- an O vacancy with added 2 H near the interface of orthorhombic Hf0.5Zr0.5O2(100) on amorphous Al2O3, 0.7 Å into the amorphous Al2O3 from interface 1: r²SCAN (remark: one site in one model; the same calculation in HSE06 missed its lab check) ε(+2/0) above the valence band of orthorhombic-phase Hf0.5Zr0.5O2 3.03 eV